formula  space group  case  theory  result
RuTi₃  Fm3̄m, No. 225  at a pressure of 5 GPa  AM05  magnetic moment 0.00 μB per atom
CCuNSe  P6₃mc, No. 186  -  TPSSh  onset of strong absorption (10 per μm) 4.010 eV; reflectance at 589 nm 14.59 %; refractive index at 589 nm 2.236; extinction coefficient at 589 nm 0.000; refractive index at 193 nm 1.549; extinction coefficient at 193 nm 1.052